crystal  space group  system  theory  calculated band gap [eV]
ordered In$_{2}$Te$_{0.25}$Se$_{0.25}$S$_{0.5}$  Pmm2  1 + 1 superlattice  HSE06  0.00
ordered Cs$_{0.5}$Rb$_{0.5}$AgCdSe$_{2}$  P$\bar{4}$m2  2 + 2 superlattice  r2SCAN  1.14
InB2  P6/mmm  -  HSE06  0.00
CoFeMgNb  P4/nmm  1 + 1 superlattice  PBEsol+DMFT  0.00